Q: What does r2SCAN give for N on Si's site at the antiphase boundary on (110) in SiC (space group F-43m) (after sliding sideways from the ideal structure, charge +1)?
A: The nearest-neighbor distance of N on the site nearest the fault plane is 1.641 Å and the shortest bond length of N in the bulk-like region away from the fault is 1.69 Å.